RuSi [Pm-3m], dissolved Na, rich limits set by the pure elements or spontaneous vacancies, ignoring other compounds; PBEsol on r²SCAN geometries (remark: the same calculation in r2SCAN missed its lab check; this route is in doubt); equilibrium activation energy for diffusion by the Ru vacancy mechanism, relative to its most stable site (Ru-rich limit) 7.77 eV; activation energy for Ru-vacancy-mediated diffusion at equilibrium under Si-rich conditions, referenced to the most stable site 5.01 eV
tetragonal intermetallic Ru₂Al₃ [I4/mmm], Ti impurity, rich limits set by the pure elements or spontaneous vacancies, ignoring other compounds; optB86b-vdW on r²SCAN geometries (remark: the same calculation in r2SCAN missed its lab check; this route is in doubt); equilibrium activation energy for diffusion by the Ru vacancy mechanism, relative to its most stable site (Ru-rich limit) 7.85 eV; activation energy for Al-vacancy-mediated diffusion at equilibrium under Ru-rich conditions, referenced to the most stable site 2.78 eV; activation energy for Ru-vacancy-mediated diffusion at equilibrium under Al-rich conditions, referenced to the most stable site 3.67 eV; equilibrium activation energy for diffusion by the Al vacancy mechanism, relative to its most stable site (Al-rich limit) 4.18 eV
cubic intermetallic RuTi [Pm3̄m], Ge impurity, rich limits set by the pure elements or spontaneous vacancies, ignoring other compounds; RPBE on r²SCAN geometries (remark: the same calculation in r2SCAN missed its lab check; this route is in doubt); equilibrium activation energy for diffusion by the Ru vacancy mechanism, relative to its most stable site (Ru-rich limit) 8.45 eV; activation energy for Ti-vacancy-mediated diffusion at equilibrium under Ru-rich conditions, referenced to the most stable site 4.39 eV; activation energy for Ru-vacancy-mediated diffusion at equilibrium under Ti-rich conditions, referenced to the most stable site 4.77 eV; equilibrium activation energy for diffusion by the Ti vacancy mechanism, relative to its most stable site (Ti-rich limit) 6.63 eV